First-principles data

| formula | system | functional | remark | molecular adsorption energy (negative if bound) [eV] |
|---|---|---|---|---|
| pristine TiN(100) | bis(tert-butylimido)bis(dimethylamido)molybdenum adsorbed on a full inhibitor layer of acetic acid (bound by AcOH → C2H3O2* + ½ H2; 5.6 per nm²), simulation cell cross-section 1.78 nm² | r2SCAN+rVV10 | not checked against measurements; its electronic state is in doubt | -0.61 |
| OH-terminated amorphous HfO$_2$ (6.7 OH nm⁻²) | tricarbonyl(trimethylenemethane)ruthenium adsorbed on a full inhibitor layer of (dimethylamino)trimethylsilane (bound by SiMe3(NMe2) + H* → SiC3H9* + C2H7N; 2.5 per nm²), less one molecule per cell,, simulation cell cross-section 1.19 nm² | rev-vdW-DF2//r2SCAN+rVV10 | not checked against measurements; one patch of a glass that a learned potential made | -0.66 |
| amorphous SiO2 with 4.1 OH per nm² | benzotriazole adsorbed, 1.45 nm² cell | r2SCAN+rVV10 | not checked against measurements; one patch of a glass that a learned potential made; the slab has a lower form | -1.44 |
| clean (111) facet of Cu | HfI4 adsorbed on a full inhibitor layer of butanethiol (bound by BuSH → C4H9S* + ½ H2; 6.1 per nm²), less one molecule per cell,, simulation cell cross-section 1.48 nm² | optB88-vdW//r2SCAN+rVV10 | not checked against measurements | -0.83 |
| clean (110) facet of Mo | MoO2Br2 adsorbed on a full inhibitor layer of acetylacetone (enol) (bound by Hacac → C5H7O2* + ½ H2; 3.3 per nm²), simulation cell cross-section 1.54 nm² | r2SCAN+rVV10 | not checked against measurements; it binds more strongly between the inhibitors; the adsorbed precursor is ionized, so this holds only at about one per cell | -0.85 |
| a-Si$_3$N$_4$ with 4.3 NH$_2$/nm² and 4.3 NH/nm² | HfCl4 adsorbed on a full inhibitor layer of 2,2,6,6-tetramethyl-3,5-heptanedione (enol) (bound by Hthd + NH2* → C11H19O2* + NH3; 1.7 per nm²), less one molecule per cell,, simulation cell cross-section 1.16 nm² | optB88-vdW//r2SCAN+rVV10 | not checked against measurements; one patch of a glass that a learned potential made; the reference layer relaxed to a lower form; the slab has a lower form | -2.00 |
| wz-CoO(0001) with 5.7 bridging OH nm⁻², as a model of the native oxide on cobalt | H2 adsorbed, simulation cell cross-section 1.40 nm² | r2SCAN+rVV10 | not checked against measurements | -0.11 |
| OH-terminated amorphous Al$_2$O$_3$ (7.2 OH nm⁻²) | MoO2Br2 adsorbed on a full inhibitor layer of aniline (bound by aniline + OH* → C6H6N* + H2O; 4.5 per nm²), less one molecule per cell,, simulation cell cross-section 1.11 nm² | optB88-vdW//r2SCAN+rVV10 | not checked against measurements; one patch of a glass that a learned potential made; the slab has a lower form | -0.74 |